compound; symmetry; system; method; remark; result
CrMnO2F2; Cmmm; -; r2SCAN meta-GGA; -; "DOS within ~0.4 eV of EF 0.115 states/eV per atom; spin polarization near the Fermi level 100 %; max. atomic spin moment ms 3.482 Bohr magnetons"
InGa6P2N2Sb3; Cm, #8; -; DFT (PBEsol); -; DOS within ~0.4 eV of EF 0.161 states/eV per atom
In5N2PAs2; Cm, #8; neutral As vacancy defect (site 2 of 2), 30-atom simulation cell; HSE06 hybrid DFT; -; DOS within ~0.4 eV of EF 0.157 states/eV per atom
ScW2Al4 intermetallic; I4/mmm, #139; Sn-for-Al substitution, 1 out of 16; AM05; -; DOS within ~0.4 eV of EF 0.478 states/eV per atom
Sc8C3Se4O; R-3m, #166; neutral H in an interstitial position, 32-atom simulation cell; DFT (PBEsol); -; DOS within ~0.4 eV of EF 0.295 states/eV per atom
NbW2MoSe8; Cm; neutral Nb-on-W antisite (site 2 of 2), 24-atom cell; optB88-vdW; -; DOS within ~0.4 eV of EF 0.462 states/eV per atom
tantalum chromium gallium carbide TaCrGaC; P-3m1, #164; -; DFT (PBEsol); -; DOS within ~0.4 eV of EF 0.664 states/eV per atom
Ti3TaCo8; P-4m2; Fe substituting for Co (site 1 of 2), 12.5% Fe; r2SCAN meta-GGA; doubtful; "DOS within ~0.4 eV of EF 1.073 states/eV per atom; spin polarization near the Fermi level -29.24 %; net spin magnetisation per cell 7.971 Bohr magnetons; max. atomic spin moment ms 2.301 Bohr magnetons"
Sc2GeSe; R-3m; -; HSE06 hybrid DFT; -; DOS within ~0.4 eV of EF 0.143 states/eV per atom
Ba2AgZn3; Fmmm; neutral Zn interstitial, 24-atom cell; DFT (PBEsol); -; DOS within ~0.4 eV of EF 0.719 states/eV per atom
W3SnS4Se4; Pm; neutral Sn-on-W antisite (next to 1 S and 5 Se), 24-atom cell; rev-vdW-DF2; -; DOS within ~0.4 eV of EF 0.404 states/eV per atom
D019 WIr3; P63/mmc, #194; Y-for-W substitution, 16.7% Y-doped; LAK; -; DOS within ~0.4 eV of EF 0.438 states/eV per atom
zirconium titanium selenide ZrTi2Se6; -; neutral Ti vacancy defect in a sheet, 27-atom simulation cell; DFT (PBEsol); -; DOS within ~0.4 eV of EF 0.209 states/eV per atom
Mn5Si3-type Zr5Si3; P63/mcm; Ru substituting for Zr (8-fold site), 5% Ru; r²SCAN+SOC; -; DOS within ~0.4 eV of EF 0.549 states/eV per atom
lanthanum gold zinc silicide La2AuZnSi2; P-6m2, #187; Y-for-La substitution, 1 out of 8; r²SCAN+SOC; -; DOS within ~0.4 eV of EF 0.590 states/eV per atom
MnFePt3Ni3 intermetallic; P-4m2, #115; Cr-for-Mn substitution, 1 out of 4; r2SCAN meta-GGA; -; "DOS within ~0.4 eV of EF 0.516 states/eV per atom; spin polarization near the Fermi level -21.46 %; net spin magnetisation per cell 41.33 Bohr magnetons; max. atomic spin moment ms 4.005 Bohr magnetons"